Computed values

crystal	symmetry	theory	result
Ba3TiBi3	Cmce	r²SCAN+rVV10	Ti local moment 0.97 μB
monoclinic RhO₅P	C2/c	r2SCAN meta-GGA	Rh local moment 0.50 μB